monoclinic CsHgBrICl in P2_1/m by PBEsol (remark: doubtful: the cell and its end members may not have kept one structure) -> enthalpy of mixing ΔH_mix from the P21/m end members CsHgBrI2 and CsHgBrCl2 -1.106 meV/atom